DFT results

At the PBEsol against the same mixture relaxed again level, antiperovskite K3OBr (compare: mixture) shows a PBEsol energy relative to the mixture of competing phases of 0.0 meV per atom. At the PBEsol against the same mixture relaxed again level, LaRh3B2 [P6/mmm] (compare: mixture) shows a PBEsol energy relative to the mixture of competing phases of -6 meV per atom.